First-principles data

When Ba<sub>4</sub>Cd<sub>2</sub>BiAs<sub>3</sub> (No. 8) is calculated with MACE-MPA-0 (machine-learned potential), the v<sub>t</sub> (polycrystal) is 1.615 km/s and the Debye temperature from elastic constants is 163.0 K. We ran PET-MAD-S 1.6 (machine-learned potential) on Sr<sub>4</sub>PoS<sub>3</sub> (No. 221) and found that its v<sub>t</sub> (polycrystal) is 2.642 km/s and its Debye temperature from elastic constants is 278.3 K. We ran PBEsol on Mg<sub>2</sub>Ge<sub>2</sub>P<sub>3</sub>As (No. 5) and found that its v<sub>t</sub> (polycrystal) is 2.941 km/s and its Debye temperature from elastic constants is 346.4 K. When Sr2SbAs5 (Cm) is calculated with SevenNet-l3i5 (machine-learned potential), the v<sub>t</sub> (polycrystal) is 1.375 km/s and the Debye temperature from elastic constants is 152.3 K.